First-principles data

| Compound | Space group | Case | Theory | Result |
|---|---|---|---|---|
| NaGeSbO5 | C2/c | N at the O position (site 2 of 3), on 1 of 20 sublattice sites | hybrid DFT (HSE06) | length of lattice vector a 6.786 Å; lattice parameter b 8.931 Å; unit-cell parameter c 7.281 Å; mean distance between the dopant and the closest atom 1.828 Å; volume change per atom 0.647 % |
| CdZn3S3Se | Pma2 | - | DFT (r2SCAN) | length of lattice vector a 7.901 Å; lattice parameter b 7.880 Å; unit-cell parameter c 5.575 Å |
| GaAl7P7As | Cm | Si at the Al position (site 5 of 7), doped with 7.14% silicon | DFT (r2SCAN) | length of lattice vector a 25.32 Å; lattice parameter b 3.888 Å; unit-cell parameter c 6.727 Å; average bond length at the dopant site (4 nearest neighbors) 2.315 Å; volume change per atom -0.879 % |
| CdSn3Te4 | P4/mmm | Sb substituting for Sn (site 1 of 2), 1 in 12 | DFT (r2SCAN) | length of lattice vector a 4.448 Å; unit-cell parameter c 12.61 Å; average bond length at the dopant site (6 nearest neighbors) 3.137 Å; volume change per atom 0.069 % |